1. InGaZnO₄ (amorphous), Zn atom (neighbours O at 1.90, 1.94, 2.10 and 2.17 Å; nearest metal Zn at 2.65 Å; 2.21 Å from the defect) at an O vacancy (charge +1; the missing O was bonded to 1 In, 1 Ga and 2 Zn; nearest metals Ga at 1.9 Å, Zn at 2.2 Å, Zn at 2.3 Å, In at 2.5 Å and Zn at 3.3 Å): HSE06 on r2SCAN geometries (remark: a learned potential made the glass; it may ionize in a larger cell; this form is never the stable one in HSE06) net s spin on the atom (in its PAW sphere) 0.005 electrons, net p spin on the atom (in its PAW sphere) 0.005 electrons, net d spin on the atom (in its PAW sphere) 0.008 electrons
2. amorphous 1:3:6 indium-gallium-zinc oxide, Ga atom (neighbours O at 1.78, 1.85, 1.89 and 1.89 Å; nearest metal Zn at 3.06 Å; 3.43 Å from the defect) at an O vacancy holding one H (charge 0; as H on metal; the missing O was bonded to 2 Ga and 2 Zn; nearest metals Zn at 1.8 Å, Zn at 2.2 Å, Ga at 2.7 Å, Ga at 3.1 Å and Ga at 3.4 Å): LAK on r2SCAN geometries (remark: a learned potential made the glass; this form is never the stable one in HSE06) net s spin on the atom (in its PAW sphere) 0.002 electrons, net p spin on the atom (in its PAW sphere) 0.002 electrons, net d spin on the atom (in its PAW sphere) 0.001 electrons
3. a-In-Ga-O (cation ratio In:Ga = 1:5), Ga atom (neighbours O at 1.85, 1.88 and 1.90 Å; nearest metal Ga at 3.18 Å; 2.13 Å from the defect) with the most spin in its sphere at interstitial H (charge 0; as a hydroxyl; nearest metals Ga at 2.1 Å, Ga at 2.4 Å, In at 2.7 Å, Ga at 2.7 Å and Ga at 3.3 Å): r2SCAN (remark: a learned potential made the glass; this form is never the stable one in HSE06) net s spin on the atom (in its PAW sphere) 0.145 electrons, net p spin on the atom (in its PAW sphere) 0.118 electrons, net d spin on the atom (in its PAW sphere) 0.010 electrons
4. Ga₂O₃ (amorphous), Ga atom (neighbours O at 1.82, 1.84, 1.89 and 1.91 Å; nearest metal Ga at 2.82 Å; 5.13 Å from the defect) at an O vacancy holding one H (charge 0; as H on metal; the missing O was bonded to 3 Ga; nearest metals Ga at 1.9 Å, Ga at 2.0 Å, Ga at 2.4 Å, Ga at 3.4 Å and Ga at 3.6 Å): HSE06 on r2SCAN geometries (remark: a learned potential made the glass; it may ionize in a larger cell; this form is never the stable one in HSE06) net s spin on the atom (in its PAW sphere) 0.006 electrons, net p spin on the atom (in its PAW sphere) 0.001 electrons, net d spin on the atom (in its PAW sphere) 0.000 electrons